Calculated properties

rev-vdW-DF2 run on O-precovered Ru(10-15) (8.9 O per nm²) with adsorbed RuO4, A = 1.35 nm² (remark: the layer rearranges into a higher form than its reference, and a lower one may exist; the search may have missed a lower arrangement of the layer) finished: shortest adsorbate-surface Ru-Ru bond length = 2.63 Å, shortest O–Ru bond length between adsorbate and surface = 1.87 Å, largest Ru-O bond length inside the adsorbate = 2.07 Å